Calculated properties

Crystal & System & Theory & Remark & Result \\
\hline
M-phase (P21/c) ZrO$_2$ (001) film with 2 layers of metal ions and vacuum on both sides & 2 H$_2$O adsorbed on each surface per 27 Å² cell & r2SCAN on r2SCAN+rVV10 geometries & the same calculation in r2SCAN+rVV10 missed its lab check; the bare film is only metastable & total-energy change on adsorption per H$_2$O added to the pristine slab (negative if stabilizing) -1.592 eV \\
a free-standing (011) film of 8 cation layers cut from polar orthorhombic (Pca21) Hf0.5Zr0.5O2 & polar axis c, Hf and Zr in alternate planes, with 1 × (F⁻ added on the positive face and H⁺ added on the negative face) per 37 Å² cell & LDA on r2SCAN+rVV10 geometries & not checked against measurements; the bare film is only metastable & E$_{ads}$ per charge pair put on the faces of the bare film by taking up HF (negative if favourable) -3.482 eV \\
a free-standing (001) film of 3 cation layers cut from polar orthorhombic (Pca21) HfO2 & polar axis c, 1×2 cell, with 1 × (O²⁻ added on the positive face and O²⁻ taken off on the negative face) per 52 Å² cell & HSE06 on r2SCAN+rVV10 geometries & not checked against measurements; the bare film is only metastable; it may have no barrier to the lower form; only metastable & energy change ΔE on adding charges to the faces of the bare film, per pair (negative if exothermic) -2.149 eV; change in ionization potential relative to the bare film (from the bulk VBM, averaged over both surfaces) 0.62 eV \\